Formula & Case & Method & Remark & ΔH_298 with respect to the isolated reactants [kJ/mol] \\
\hline
intermediate complex in the ligand exchange MoHCl$_{3}$ + AlH$_{3}$ → MoH$_{2}$Cl$_{2}$ + AlH$_{2}$Cl in the gas phase & total spin 1, having the pre-existing bonds as well as the new ones & ωB97M-V//ωB97X-D3(BJ) & not checked against measurements & -114.9 \\